triclinic C$_{4}$CdN$_{4}$Se$_{4}$Sr (space group No. 2) was studied in r2SCAN, where its high-frequency dielectric constant equals 3.48, its lowest Γ-point optical vibrational wavenumber equals 26 cm^-1 and its highest phonon frequency at Γ with the non-analytical term correction equals 2187 cm^-1. Within r2SCAN+rVV10, for the best-conducting or the mean polarisation, RaInSn4 (space group P6/mmm) is found to have a lowest plasmon excitation energy (polarization-averaged or polarized along the best-conducting direction) of 11.34 eV. rhombohedral lanthanum indium tin telluride (La$_{3}$In$_{3}$SnTe$_{7}$) (space group No. 146) was studied in r2SCAN, of the electrons alone, at long wavelengths, where its Δn equals 0.073 and its index of refraction (n) equals 3.520. Cr2Se3 (space group R-3c) was studied in r2SCAN+rVV10, where its electron effective mass for density of states calculations equals 2.76 m_e, its lightest principal electron mass equals 0.91 m_e, its m*$_{e}$ along the heaviest axis equals 1.86 m_e, its energy separation to the next conduction band at the CBM equals 0.36 eV, its m*$_{DOS}$,h equals 0.22 m_e and its hole effective mass in the lightest direction equals 0.30 m_e. Within r2SCAN, orthorhombic Ca$_{3}$Au$_{4}$Ga$_{7}$ intermetallic (space group No. 71) is found to have a V/N of 19.5 A^3/atom. rhombohedral Al$_{2}$MgSe$_{2}$Te$_{2}$ (space group No. 166) was studied in r2SCAN+rVV10, where its largest principal effective mass of holes equals 22.93 m_e, its energy separation between the highest and second-highest valence bands at the VBM k-point equals 0.00 eV, its minimum interband spacing to the next-higher band over near-edge electron states equals 0.19 eV, its smallest energy separation to the next band among states near the valence band maximum equals 0.00 eV and its n-type Fermi surface complexity factor N$_{v}$*K* equals 8.7. Within r2SCAN+rVV10, Ag2CuTaTe4 (space group P-42m, tetragonal) is found to have a V/N of 29.7 A^3/atom. Within r2SCAN, rhombohedral cerium thorium oxide (CeThO$_{4}$) (space group No. 166) is found to have a net magnetization of 0.00 Bohr magnetons per atom.